Computed values

| formula | symmetry | theory | net magnetic moment μ [μB per atom] |
|---|---|---|---|
| trigonal AsCdSb | P3m1, trigonal | r2SCAN+rVV10 | 0.0 |
| monoclinic F8Sb2Zn | C2/m, monoclinic | r2SCAN | 0.0 |